First-principles data

[HSE06] GeMg₄O₅ (I4/mmm) (remark: doubtful: it includes the strain energy of another functional's geometry): formation energy = -2.27 eV/atom
[MACE-MPA-0 (machine-learned potential)] Au₅CdPd₆ (P2/m): formation energy = -0.16 eV/atom
[PBEsol] AuPb₃Pd₁₂ (P4/mmm): formation energy = -0.21 eV/atom
[PBEsol] Cl₆In₂NaTi (R-3): formation energy = -1.34 eV/atom